Calculated properties

We ran HSE on CsRbGa2As2O7 [Imm2] and found that its calculated min. direct gap is 5.09 eV and its calculated SOC-corrected band gap is 4.96 eV.
We ran r²SCAN on sodium indium aluminum fluoride (Na2InAlF6) [R3] and found that its calculated min. direct gap is 4.22 eV.
We ran GW (G₀W₀@r2SCAN) on silver titanate (Ag2TiO3) [C2/c] and found that its calculated min. direct gap is 2.64 eV, its Z_VBM is 0.74, its QP weight at the CBM is 0.78, its calculated SOC-corrected band gap is 2.61 eV and its calculated minimum vertical band gap in the presence of SOC is 2.61 eV.
We ran HSE on potassium 5-azidotetrazolate (KCN7) [P2_1/c] and found that its calculated min. direct gap is 4.64 eV and its calculated SOC-corrected band gap is 4.62 eV.
We ran HSE on Cs2NaCmI6 [Fm-3m] and found that its calculated min. direct gap is 4.15 eV and its calculated SOC-corrected band gap is 3.73 eV.
When TaSbF10 [P-1] is calculated with HSE, the calculated min. direct gap is 7.43 eV, the calculated SOC-corrected band gap is 7.43 eV and the calculated minimum vertical band gap in the presence of SOC is 7.43 eV.
When P-gold(I) bromide is calculated with HSE, the calculated min. direct gap is 2.53 eV, the calculated SOC-corrected band gap is 2.46 eV and the calculated minimum vertical band gap in the presence of SOC is 2.46 eV.
We ran HSE on potassium europium sulfide (KEuS2) [R-3m] and found that its calculated min. direct gap is 1.53 eV.